## PtNiGe2 (Pmc21), +2.4% uniaxial strain along [010], other dimensions held
r²SCAN results
density of states N(E) averaged over approximately E_F ± 0.2 eV: 0.283 states/eV per atom

## wurtzite aluminium nitride, -1% equibiaxial strain in (0001)
MACE-MPA-0 (machine-learned potential) results
lowest optical phonon frequency at Γ (imaginary shown as negative): 221.0 cm⁻¹

## trigonal ordered Sn0.25Si0.25Ge0.5 (P3m1, #156), under an applied pressure of 1.5 GPa
MACE-MPA-0 (machine-learned potential) results
mean atomic volume: 25 Å3/atom

## triclinic P2PtSi3 (P1, #1)
GGA-PBE results
enthalpy of formation: -0.4 eV per atom